Calculated properties

When orthorhombic CrNiSi (Pnma) is calculated with r2SCAN meta-GGA, the electron occupation of the 3d subshell per chromium atom is 5.1, the barycentre of the filled part of the Cr 3d band referenced to the Fermi energy is -2.27 eV, the electron occupation of the 3d subshell per nickel atom is 8.9, the barycentre of the filled part of the Ni 3d band referenced to the Fermi energy is -2.77 eV, the electron occupation of the 3p subshell per silicon atom is 3.1 and the barycentre of the filled part of the Si 3p band referenced to the Fermi energy is -4.26 eV. We ran r2SCAN meta-GGA on Ni4AgIn (F-43m) and found that its electron occupation of the 5p subshell per indium atom is 2.5 and its barycentre of the filled part of the In 5p band referenced to the Fermi energy is -4.14 eV. We ran r2SCAN meta-GGA on tetragonal CoCsOsP2 (I-4m2) and found that its electron occupation of the 3p subshell per phosphorus atom is 3.7 and its barycentre of the filled part of the P 3p band referenced to the Fermi energy is -4.04 eV. We ran r2SCAN+rVV10 on FeTa2S4 (P-3m1) and found that its electron occupation of the 3d subshell per iron atom is 6.6, its barycentre of the filled part of the Fe 3d band referenced to the Fermi energy is -2.93 eV, its electron occupation of the 5d subshell per tantalum atom is 4.0, its barycentre of the filled part of the Ta 5d band referenced to the Fermi energy is -3.49 eV, its electron occupation of the 3p subshell per sulfur atom is 4.5 and its barycentre of the filled part of the S 3p band referenced to the Fermi energy is -4.53 eV. We ran r2SCAN+rVV10 on monoclinic C20H28CuNa2O26 (C2/m) and found that its electron occupation of the 3d subshell per copper atom is 9.2, its occupied Cu 3d band centre relative to the VBM is -2.18 eV, its electron occupation of the 1s subshell per hydrogen atom is 0.4, its occupied H 1s band centre relative to the VBM is -7.80 eV, its electron occupation of the 2p subshell per carbon atom is 2.3 and its occupied C 2p band centre relative to the VBM is -5.95 eV. When cubic Ag4CaGa (F-43m) is calculated with r2SCAN meta-GGA, the electron occupation of the 4d subshell per silver atom is 9.9, the barycentre of the filled part of the Ag 4d band referenced to the Fermi energy is -4.87 eV, the electron occupation of the 4s subshell per gallium atom is 1.6, the barycentre of the filled part of the Ga 4s band referenced to the Fermi energy is -5.60 eV, the electron occupation of the 4p subshell per gallium atom is 2.8 and the barycentre of the filled part of the Ga 4p band referenced to the Fermi energy is -2.00 eV. We ran r2SCAN meta-GGA on monoclinic Au3Ga2Mg2 (C2/m) and found that its electron occupation of the 5d subshell per gold atom is 9.7, its barycentre of the filled part of the Au 5d band referenced to the Fermi energy is -5.21 eV, its electron occupation of the 4s subshell per gallium atom is 1.5, its barycentre of the filled part of the Ga 4s band referenced to the Fermi energy is -6.27 eV, its electron occupation of the 4p subshell per gallium atom is 2.6 and its barycentre of the filled part of the Ga 4p band referenced to the Fermi energy is -3.60 eV. When tetragonal AgAu7Zn2 (I4/mmm) is calculated with r2SCAN meta-GGA, the electron occupation of the 4d subshell per silver atom is 9.9, the barycentre of the filled part of the Ag 4d band referenced to the Fermi energy is -4.56 eV, the electron occupation of the 5d subshell per gold atom is 9.8, the barycentre of the filled part of the Au 5d band referenced to the Fermi energy is -4.53 eV, the electron occupation of the 3d subshell per zinc atom is 10 and the barycentre of the filled part of the Zn 3d band referenced to the Fermi energy is -7.61 eV. We ran r2SCAN meta-GGA on monoclinic Ag2Au3La4 (C2/m) and found that its electron occupation of the 5d subshell per lanthanum atom is 2.3, its barycentre of the filled part of the La 5d band referenced to the Fermi energy is -2.04 eV, its electron occupation of the 4f subshell per lanthanum atom is 0.2, its barycentre of the filled part of the La 4f band referenced to the Fermi energy is -1.97 eV, its electron occupation of the 4d subshell per silver atom is 9.8 and its barycentre of the filled part of the Ag 4d band referenced to the Fermi energy is -4.99 eV. When Pt12AuSb3 (P4/mmm) is calculated with r2SCAN meta-GGA, the electron occupation of the 5p subshell per antimony atom is 3.0 and the barycentre of the filled part of the Sb 5p band referenced to the Fermi energy is -5.99 eV. When orthorhombic CoNi2Zn (Pmmm) is calculated with r2SCAN meta-GGA, the electron occupation of the 3d subshell per cobalt atom is 7.7, the barycentre of the filled part of the Co 3d band referenced to the Fermi energy is -2.97 eV, the electron occupation of the 3d subshell per nickel atom is 8.9, the barycentre of the filled part of the Ni 3d band referenced to the Fermi energy is -2.10 eV, the electron occupation of the 3d subshell per zinc atom is 10 and the barycentre of the filled part of the Zn 3d band referenced to the Fermi energy is -7.56 eV. We ran r2SCAN meta-GGA on tetragonal BaNd2O5Pd (P4/mbm) and found that its electron occupation of the 5p subshell per barium atom is 5.9, its occupied Ba 5p band centre relative to the VBM is -11.61 eV, its electron occupation of the 5d subshell per neodymium atom is 1.3, its occupied Nd 5d band centre relative to the VBM is -2.83 eV, its electron occupation of the 4d subshell per palladium atom is 8.5 and its occupied Pd 4d band centre relative to the VBM is -2.24 eV. When tetragonal Ca2Pd5SbZn2 (P4/mbm) is calculated with r2SCAN meta-GGA, the electron occupation of the 5p subshell per antimony atom is 3.7 and the barycentre of the filled part of the Sb 5p band referenced to the Fermi energy is -3.65 eV. When hexagonal C2SSnZr4 (P-6m2) is calculated with r2SCAN meta-GGA, the electron occupation of the 2p subshell per carbon atom is 3.3, the barycentre of the filled part of the C 2p band referenced to the Fermi energy is -3.50 eV, the electron occupation of the 3p subshell per sulfur atom is 4.6 and the barycentre of the filled part of the S 3p band referenced to the Fermi energy is -5.22 eV. When tetragonal Ag2LiO4P (I-4) is calculated with r2SCAN meta-GGA, the electron occupation of the 4d subshell per silver atom is 9.9, the occupied Ag 4d band centre relative to the VBM is -1.71 eV, the electron occupation of the 3p subshell per phosphorus atom is 1.1, the occupied P 3p band centre relative to the VBM is -5.90 eV, the electron occupation of the 2p subshell per oxygen atom is 5.1 and the occupied O 2p band centre relative to the VBM is -3.65 eV. When orthorhombic Ir2La3Sn7 (Cmmm) is calculated with r2SCAN meta-GGA, the electron occupation of the 5s subshell per tin atom is 1.4, the barycentre of the filled part of the Sn 5s band referenced to the Fermi energy is -7.53 eV, the electron occupation of the 5p subshell per tin atom is 2.6 and the barycentre of the filled part of the Sn 5p band referenced to the Fermi energy is -2.91 eV. We ran r2SCAN meta-GGA on monoclinic Co3Se2Te2 (C2/m) and found that its electron occupation of the 3d subshell per cobalt atom is 7.8, its barycentre of the filled part of the Co 3d band referenced to the Fermi energy is -1.99 eV, its electron occupation of the 5s subshell per tellurium atom is 1.8, its barycentre of the filled part of the Te 5s band referenced to the Fermi energy is -12.03 eV, its electron occupation of the 5p subshell per tellurium atom is 4.3 and its barycentre of the filled part of the Te 5p band referenced to the Fermi energy is -3.88 eV. When monoclinic Ga2NiZn8 (C2/m) is calculated with r2SCAN meta-GGA, the electron occupation of the 3d subshell per nickel atom is 9.1, the barycentre of the filled part of the Ni 3d band referenced to the Fermi energy is -1.85 eV, the electron occupation of the 3d subshell per zinc atom is 10, the barycentre of the filled part of the Zn 3d band referenced to the Fermi energy is -7.81 eV, the electron occupation of the 4s subshell per gallium atom is 1.7 and the barycentre of the filled part of the Ga 4s band referenced to the Fermi energy is -6.58 eV. When monoclinic CoNbRbSe3 (P2_1/m) is calculated with r2SCAN meta-GGA, the electron occupation of the 4p subshell per selenium atom is 4.7 and the occupied Se 4p band centre relative to the VBM is -3.55 eV. When Ba2IrPdGa6 (R-3m) is calculated with r2SCAN meta-GGA, the electron occupation of the 4s subshell per gallium atom is 1.2, the barycentre of the filled part of the Ga 4s band referenced to the Fermi energy is -6.56 eV, the electron occupation of the 4p subshell per gallium atom is 2.3 and the barycentre of the filled part of the Ga 4p band referenced to the Fermi energy is -3.19 eV. We ran r2SCAN meta-GGA on orthorhombic NbRu3Ti4 (Pmmm) and found that its electron occupation of the 3d subshell per titanium atom is 2.8, its barycentre of the filled part of the Ti 3d band referenced to the Fermi energy is -2.02 eV, its electron occupation of the 4d subshell per niobium atom is 4.5, its barycentre of the filled part of the Nb 4d band referenced to the Fermi energy is -1.69 eV, its electron occupation of the 4d subshell per ruthenium atom is 7.4 and its barycentre of the filled part of the Ru 4d band referenced to the Fermi energy is -2.63 eV. When monoclinic C6Dy12I17 (C2/c) is calculated with r2SCAN+rVV10, the electron occupation of the 5d subshell per dysprosium atom is 2.1, the electron occupation of the 2p subshell per carbon atom is 3.2, the electron occupation of the 5p subshell per iodine atom is 5.2 and the occupied I 5p band centre relative to the VBM is -4.27 eV. We ran r2SCAN+rVV10 on orthorhombic ClGaS (Pmn2_1) and found that its electron occupation of the 4s subshell per gallium atom is 0.9, its occupied Ga 4s band centre relative to the VBM is -7.18 eV, its electron occupation of the 4p subshell per gallium atom is 1.6, its electron occupation of the 3p subshell per sulfur atom is 4.5, its occupied S 3p band centre relative to the VBM is -2.30 eV and its electron occupation of the 3p subshell per chlorine atom is 5.4. When tetragonal Br4FU (I4/m) is calculated with r2SCAN+rVV10, the electron occupation of the 6d subshell per uranium atom is 1.8, the occupied U 6d band centre relative to the VBM is -2.67 eV, the electron occupation of the 5f subshell per uranium atom is 2.7, the occupied U 5f band centre relative to the VBM is -0.75 eV, the electron occupation of the 4p subshell per bromine atom is 5.1 and the occupied Br 4p band centre relative to the VBM is -1.43 eV.